Within ωB97X-D3(BJ), the gas-phase ligand exchange Ni(acac)2 + AlH(CH3)2 → NiH(acac) + Al(acac)(CH3)2 (acac: acetylacetonate) is found to have a d(Ni–H) of the new bond in the first product of 1.53 Å, a Ni–H Mayer bond order in the first product (new bond) of 0.98, a Hirshfeld stockholder charge on the first product's nickel atom of 0.32 e, an Al-O distance (new bond, second product) of 1.85 Å, a second-product Mayer bond order for the newly created Al–O bond of 1.34 and a partial atomic charge of aluminum in the second product (Hirshfeld method) of 0.50 e.